Calculated properties

PET-OMat-S (machine-learned potential) gives a substitutional Y impurity at the Zr site (site 2 of 2) in ordered Hf₀.₂₅Zr₀.₇₅O₂ (space group Amm2) (1 in every 6 substituted) a substitution energy of 1.99 eV.
DFT-PBEsol predicts that Si substituting for In in InAlN2 (space group R3m) (1 in 7) has a substitution energy of -2.56 eV.
DFT-r2SCAN predicts that a substitutional Ge impurity at the Si site in PbSi₂C₃ (space group Imm2) (1 in every 10 substituted) (remark: doubtful: it includes the strain energy of another functional's geometry) has a substitution energy of 1.34 eV.
optB86b-vdW predicts that a substitutional Au impurity at the Pd site in IrPdGe (space group P4/nmm) (1 in every 8 substituted) (remark: doubtful: it includes the strain energy of another functional's geometry) has a substitution energy of 0.35 eV.
PBE+D3(BJ) gives a substitutional Se impurity at the Sb site in Ga₃PAsSb (space group P3m1) (1 in every 4 substituted) (remark: doubtful: it includes the strain energy of another functional's geometry) a substitution energy of -0.58 eV.
MACE-MPA-0 (machine-learned potential) gives a substitutional Sb impurity at the Cd site (site 1 of 4) in Cd₆SSe₅ (space group R3) (1 in every 12 substituted) a substitution energy of 1.93 eV.
revTPSS predicts that Co substituting for Si (next to 1 C) in Si4CGe3 (space group R3m) (1 in 16) (remark: doubtful: it includes the strain energy of another functional's geometry) has a substitution energy of 1.34 eV.
DFT-PBE predicts that Ge substituting for As (site 4 of 5) in Al7P2As5 (space group R3m) (1 in 15) has a substitution energy of 1.89 eV.
revPBE predicts that F substituting for O (site 3 of 4) in LuScSi2O7 (space group C2) (1 in 21) (remark: doubtful: it includes the strain energy of another functional's geometry) has a substitution energy of 2.31 eV.
DFT-PBEsol gives a substitutional Cs impurity at the Rb site in RbAgF₃ (space group I4/mcm) (1 in every 6 substituted) a substitution energy of -0.09 eV.
DFT (LDA) predicts that a substitutional Te impurity at the S site in wurtzite CdS (1 in every 24 substituted) (remark: doubtful: it includes the strain energy of another functional's geometry) has a substitution energy of 0.82 eV.
optB88-vdW predicts that a substitutional Ge impurity at the Ga site in ordered Ga₀.₅Al₀.₅Bi (space group P4̄m2) (1 in every 8 substituted) (remark: doubtful: it includes the strain energy of another functional's geometry) has a substitution energy of 0.54 eV.
r2SCAN+D3(BJ) predicts that a substitutional H impurity at the O site (4-fold site) in NaLiNb₂O₆ (space group R3) (1 in every 24 substituted) has a substitution energy of 4.90 eV.
rev-vdW-DF2 gives a substitutional B impurity at the Si site (next to 1 C) in CSi₃ (space group P3m1) (1 in every 27 substituted) (remark: doubtful: it includes the strain energy of another functional's geometry) a substitution energy of -1.22 eV.
PBE+D3 predicts that a substitutional Br impurity at the Se site (site 1 of 2) in Na₂Ga₂Se₃ (space group C2/m) (1 in every 12 substituted) (remark: doubtful: it includes the strain energy of another functional's geometry) has a substitution energy of 0.73 eV.
DFT-PBEsol predicts that a substitutional F impurity at the O site (6-fold site) in BaSrTi₂O₆ (space group I4mm) (1 in every 24 substituted) has a substitution energy of -0.65 eV.
PET-MAD-S 1.6 (machine-learned potential) gives Pb substituting for Sn (10-fold site) in PtAuSn4 (space group R-3m) (1 in 16) a substitution energy of 0.15 eV.
DFT (LDA) gives a substitutional Bi impurity at the Te site (6-fold site) in InSbSTe₂ (space group R3m) (1 in every 14 substituted) (remark: doubtful: it includes the strain energy of another functional's geometry) a substitution energy of 0.88 eV.
SevenNet-0+D3(BJ) (machine-learned potential) gives a substitutional Cu impurity at the Pb site (site 2 of 2) in Pb₃ZrTi₂O₉ (space group Pmm2) (1 in every 6 substituted) a substitution energy of 2.04 eV.
PET-OMat-S (machine-learned potential) predicts that a substitutional Sn impurity at the In site in Sc₅In₂N₇ (space group Immm) (1 in every 4 substituted) has a substitution energy of 0.48 eV.
DFT-r2SCAN gives Zr substituting for Nb in TaNb2Co3 (space group P4/mmm) (1 in 8) a substitution energy of -0.28 eV.
DFT (LDA) gives a substitutional Pb impurity at the Na site in NaCu₂ (space group Fd3̄m) (1 in every 8 substituted) (remark: doubtful: it includes the strain energy of another functional's geometry) a substitution energy of -0.19 eV.
SevenNet-l3i5 (machine-learned potential) predicts that a substitutional P impurity at the Si site (site 2 of 5) in ordered Ge₀.₃₇₅Si₀.₆₂₅ (space group R3m) (1 in every 20 substituted) has a substitution energy of 0.30 eV.
RPBE gives Sr substituting for Ba (site 1 of 2) in Ba3HfTi2O9 (space group Pmm2) (1 in 6) (remark: doubtful: it includes the strain energy of another functional's geometry) a substitution energy of -0.12 eV.